First-principles data

r²SCAN run on In₄Ga₂P₃As₃ in No. 1, neutral As on the P site (As_P) (site 3 of 3), vs. pure elements, 24 atoms/cell finished: defect formation enthalpy ΔHf = -0.1 eV